Computed values

formula & space group & case & functional & result \\
\hline
ZnBeGe$_{2}$N$_{4}$ & Pc & temperature: 900, bands: hse06, carriers: electrons, doping: 19 & derived from AMSET without the carriers' screening of phonons (r2SCAN's bands fitted to HSE06's, with spin-orbit coupling), and from the phonons' Boltzmann equation (r2SCAN) & maximum n-type thermoelectric figure of merit at 900 K (κ$_{L}$ scaled from 300 K) 0.0284 \\
(1 1 1) Fe$_{13}$Ga$_{3}$ surface & Pm$\bar{3}$m & - & DFT-r2SCAN & surface energy per unit area 2.33 J/m^2 \\